First-principles data

## Cs4Li3AgTi2Te8 (C2)
PBEsol results
V/N: 34.9 Å3/atom

## Bi$_{2}$CuZr$_{6}$ (#189)
r2SCAN results
electronic density of states near the Fermi level (within about 0.2 eV): 0.730 states/eV per atom

## PtSrSb (#194)
r2SCAN results
V/N: 27.1 Å3/atom

## AlSiO$_{3}$ (#162), uniaxial strain ∥ [1-100]: -1%
PBEsol results
computed minimum direct band gap: 5.410 eV

## bismuth scandate (BiScO$_{3}$) (#54)
revTPSS results
remark: doubtful: it includes the strain energy of another functional's geometry
ΔH$_{f}$: -2.29 eV atom⁻¹

## Ni$_{4}$ZrHf$_{2}$Sb$_{4}$ (#121)
HISS results
computed minimum direct band gap: 1.272 eV

## BiIn$_{2}$LuTe$_{4}$ (#10), constrained to the LaIn$_{2}$BiTe$_{4}$ lattice
HSE06 results
computed minimum direct band gap: 0.937 eV

## SnAs$_{4}$Se$_{7}$ (#164), uniaxial strain ∥ [11-20]: -1.2%
LDA results
computed energy band gap: 0.27 eV

## FeCrNa$_{6}$Si$_{2}$C$_{2}$O$_{14}$ (#6), strained +1.5% in shear between [010] and [100]
HSE06 results
remark: not the ground state
average nearest-neighbor distance: 1.693 angstrom
shortest center-to-vertex distance in the C coordination polyhedron: 1.262 angstrom
first-shell C bond distance (max.): 1.290 angstrom

## CaBe2Ge2-type Ir$_{2}$YSi$_{2}$, uniaxial strain ∥ [001]: +1.2%
r2SCAN results
average transverse strain: -0.393 %

## Ni2PdIn4 (R-3m)
r2SCAN results
computed energy band gap: 0.00 eV

## AgIn6Sb (P4/mmm)
MACE-MPA-0 (machine-learned potential) results
remark: doubtful: it relaxed to a cell whose proportions differ from the given one's by over 8%
ΔH$_{f}$: 0.04 eV atom⁻¹